Simulation summary

rev-vdW-DF2 gives the reaction Ru(EtCp)2* → Ru(cyclo[C(CHCH3)CHCHCHCH])(EtCp)* + H* on Ru(0001) precovered with 3.8 NH per nm² (surface cell area 1.59 nm²) (remark: this method missed its lab check on clean surfaces' barriers; any barrier to entering the layer is left out) a TS energy vs. gas-phase reactant of -0.35 eV.
optB88-vdW//rev-vdW-DF2 gives the surface reaction AlHI2_ads → AlHI_ads + I_ads on single-crystal Mo(110) (remark: the same calculation in rev-vdW-DF2 missed its lab check) a TS energy vs. gas-phase reactant of -3.90 eV.